DFT results

transition-state theory on rev-vdW-DF2//r²SCAN+rVV10 run on low-cristobalite SiO2(101) carrying 4.9 single silanol (≡Si–OH) sites per nm², etch step (*O)2SiCl2 + HCl(g) → (*O)SiCl3 + *OH (HCl breaking the Si-O back bond; once the site has reacted with 1 HCl), in-plane cell area of 1.63 nm² (remark: r2SCAN+rVV10 missed its lab check on barriers) finished: log10 of the rate of crossing the barrier in s⁻¹ (from the gas at 1 Torr, per free site, 25 °C) = -20.7, log10 of the rate of crossing the barrier in s⁻¹ (from the gas at 1 Torr, per free site, 250 °C) = -11.0, log10 of the rate of crossing the barrier in s⁻¹ (from the gas at 1 Torr, per free site, 600 °C) = -5.8, log10 of the rate constant of crossing the barrier in s⁻¹ (from the adsorbed state, 25 °C) = -17.0, log10 of the rate constant of crossing the barrier in s⁻¹ (from the adsorbed state, 250 °C) = -4.5, log10 of the rate constant of crossing the barrier in s⁻¹ (from the adsorbed state, 600 °C) = 2.0
transition-state theory on rev-vdW-DF2//r²SCAN+rVV10 run on Si(110) surface with each topmost Si atom bonded to one H atom, etch step (*Si)(*SiH)Si(OH)2 + H2O(g) → (*Si)Si(OH)3 + *SiH2 (H2O breaking the Si-Si chain bond; once the site has reacted with 1 H2O), in-plane cell area of 1.25 nm² (remark: r2SCAN+rVV10 missed its lab check on barriers) finished: log10 of the rate of crossing the barrier in s⁻¹ (from the gas at 1 Torr, per free site, 25 °C) = -16.6, log10 of the rate of crossing the barrier in s⁻¹ (from the gas at 1 Torr, per free site, 250 °C) = -8.7, log10 of the rate of crossing the barrier in s⁻¹ (from the gas at 1 Torr, per free site, 600 °C) = -4.3, log10 of the rate constant of crossing the barrier in s⁻¹ (from the adsorbed state, 25 °C) = -13.3, log10 of the rate constant of crossing the barrier in s⁻¹ (from the adsorbed state, 250 °C) = -2.6, log10 of the rate constant of crossing the barrier in s⁻¹ (from the adsorbed state, 600 °C) = 3.2